Simulation summary

Task: estimate the DFT-LDA result for NaInSb (P1).
Answer: enthalpy of formation -0.27 eV per atom